First-principles data

| crystal | space group | method | excess enthalpy over a mechanical mixture of Cmcm CaLu2O4 and Cmcm CaY2O4 [meV per atom] |
|---|---|---|---|
| Ca2Y3LuO8 | Cm | DFT-PBEsol | 0.896 |